Simulation summary

Formula	Space group	Functional	Mean interband ε2 from 800 to 2500 nm
B4 Ba2 Pd5	C2/m	r2SCAN	13
V3B2	P4/mbm	r2SCAN	40
In1 Pd7 Se2	I4/mmm	r2SCAN	44
As2 Ga1 Hf6	P-62m	r2SCAN	29
Ca2 P1 Pt2	C2/c	r2SCAN	21
YRhAl	Pnma	r2SCAN	38
P6 Pd5 Pt1 Sr4	Immm	r2SCAN	19
Bi1 Sb3 Se2 Y6	C2/m	r²SCAN+rVV10	3.1
Al1 Ca1 Ga3 Ir1	Pmma	r2SCAN	13
Ag1 Pd5 Y2	Pbam	r2SCAN	5.1
Nb2CoNi3	P63/mmc	r2SCAN	68
Co2 Hf2 In1	Immm	r2SCAN	37